HSE06 run on α-aluminum(III) oxide (R3̄c), Hf_Al-Ga_Al pair, global-minimum configuration found for each charge state (remark: not checked against measurements) finished: (+1/-1) charge transition level above the VBM at -1.5% hydrostatic volume change = 6.322 eV, (+1/-1) charge transition level above the VBM at +1.5% hydrostatic volume change = 6.115 eV, defect level E(+1/-1) − E_v, (001) biaxial strain of -2% = 6.414 eV, defect level E(+1/-1) − E_v, (001) biaxial strain of +2% = 5.794 eV, ε(+1/-1) − E_VBM under [100] uniaxial stress at -1% strain = 6.252 eV, ε(+1/-1) − E_VBM under [100] uniaxial stress at +1% strain = 6.143 eV